DFT results

Calculations on CsScI4 (space group I-4) with r2SCAN+rVV10 yield an average volume per atom of 45.7 Å^3/atom.

With DFT (r2SCAN), we obtain for titanyl fluoride (TiOF<sub>2</sub>) (space group P2/m, no. 10) an average volume per atom of 13.9 Å^3/atom.

With DFT (r2SCAN), we obtain for LaNiGe (space group P63/mmc) a formation enthalpy of -0.75 eV per atom.

With DFT (r2SCAN), we obtain for NaScTe2 (space group R-3m) an ion-clamped dielectric constant of 7.98.